1. zinc-blende InP [F-43m], Cd on In's site next to Cd on In's site, charge -1, spin 1/2, about C2v symmetry, nucleus: P with 4 In at 2.56 to 2.57 Å, 8.34 Å from the atom with the most spin, mean of 2 alike: PBEsol on HSE06 geometries (remark: probably depends on the cell's size; the isotropic part lacks core polarization; in a test radical the isotropic part was over 25% off the all-electron value) isotropic ³¹P hyperfine coupling a 8.02 MHz, axial ³¹P hyperfine coupling b (A∥ = a + 2b) 9.74 MHz
2. zinc-blende gallium(III) phosphide, complex formed by Mg on the Ga site and a vacancy on the P sublattice, charge -1, spin 1/2, about Cs symmetry, nucleus: P with 4 Ga at 2.35 to 2.38 Å, 2.38 Å from the atom with the most spin, mean of 2 alike: DD-PBE0 on HSE06 geometries (remark: the isotropic part lacks core polarization) isotropic ³¹P hyperfine coupling a 130 MHz, axial ³¹P hyperfine coupling b (A∥ = a + 2b) 18.9 MHz